Q: What does r2SCAN give for an O atom (bonded to 1 In and 3 Zn; 2.85 Å from the defect) at an O vacancy holding two H (charge 0; as two H on metals; the missing O was bonded to 1 In, 1 Ga and 1 Zn; nearest metals Zn at 2.1 Å, In at 2.1 Å, Zn at 2.7 Å, Ga at 3.0 Å and Ga at 3.1 Å) in melt-quenched amorphous InGaZnO4 (quench rate 3 K/ps) (remark: not checked against measurements; a learned potential made the glass; with the core hole its sign may differ)?
A: The initial-state O 1s core-level binding energy shift relative to the O average in the defect-free film is 0.04 eV and the initial-state oxygen 1s core-electron binding energy minus that of the same atom without the defect is 0.24 eV.